Calculated properties

According to r2SCAN, the scandium–tantalum complex (Sc(Zr)–Ta(Zr)) in monoclinic ZrO2 (charge 0, atom: Sc with 7 O at 2.06 to 2.39 Å, part of the defect) has a ground-state Bader charge of Sc of 2.12 e.
According to r2SCAN, the hydrogen–hydrogen complex (H(i)–H(i)) in cubic Sc2O3 (q = 0) has a Sc Bader charge averaged over 2 atoms located 2.2 Å from the center of the defect of 2.08 e, an O Bader charge averaged over 3 atoms located 2.2 Å from the center of the defect of -1.37 e, a Bader effective charge of an individual O atom at a distance of 2.3 Å from the defect center of -1.37 e, a Bader effective charge of an individual Sc atom at a distance of 2.3 Å from the defect center of 2.07 e, an O Bader charge averaged over 2 atoms located 2.4 Å from the center of the defect of -1.38 e and a Bader effective charge of an individual Sc atom at a distance of 2.5 Å from the defect center of 2.06 e.